* BiAs3S2Te4 [#160]: HISS calculated direct band gap 0.766 eV